[r2SCAN] Bi2S2Se(010) surface (space group Immm), film 8.3 angstroms in thickness: CBM depth below vacuum = 4.6 eV
[HSE06] GaIn3Se4, isolated sheet (remark: doubtful): CBM depth below vacuum = 4.1 eV